First-principles data

1. Pd2Ni5 (C2/m), (100) surface, 12.0 Å film: LDA magnetic moment per atom 0.60 Bohr magnetons per atom
2. (11-20) β-Zr2N2S surface, 7.1 Å film: PBE (remark: doubtful: it includes the strain energy of another functional's geometry) specific surface energy 1.38 J/m^2
3. HfGe2TiO8 (I-4): MACE-MPA-0+D3(BJ) (machine-learned potential) average volume per atom 10.0 Å³ per atom
4. lanthanum aluminum oxide (LaAlO3) (No. 140), (100) surface plane, 8.1 Å film: PBE CBM depth below vacuum 2.38 eV
5. cesium cobalt nickel chloride (Cs2CoNiCl6) (No. 164): r²SCAN (remark: doubtful) effective mass of electrons 8.77 m_e
6. CdSnMoO6 (P312), neutral O vacancy, 27-atom cell: PBE average outward movement of the atoms coordinating the defect site 0.284 Å, displacement d_max of the most displaced host atom 0.314 Å
7. α-Ti (P63/mmc), (0001) surface, 4.6 Å film: WC electronic density of states near the Fermi level (within about 0.2 eV) 1.974 states/eV per atom
8. indium oxide (In2O3) (No. 60), (010) surface plane, 8.4 Å film: PBEsol calculated electronic band gap 0.24 eV [lab value: bulk In2O3 (Ia-3): band gap 2.7 eV]
9. (11-20) LiGeSi surface (No. 160), 5.8 Å film: PET-MAD-S 1.6 (machine-learned potential) specific surface energy 0.93 J/m^2
10. molybdenum boride (MoB2), thin (11-20)-oriented layer, about 11 Å thick, with W for the outermost Mo: WC electronic density of states near the Fermi level (within about 0.2 eV) 0.476 states/eV per atom
11. gallium phosphide (GaP), (110) surface plane, 5.8 Å film: PBE specific surface energy 0.79 J/m^2 [lab value: surface energy 0.94 J/m² ((110) face, fracture energy, fracture experiments)]
12. lanthanum yttrium oxide (La4Y2O9) (No. 156), Ba at the La position (Ba_La) (site 3 of 4), 1 in 12: PBE (remark: doubtful: the moment doesn't fit the electron count, so bands are partly filled on this k-mesh) total spin magnetic moment of the cell 0.770 μ_B, highest spin magnetic moment among all atomic sites 0.062 μ_B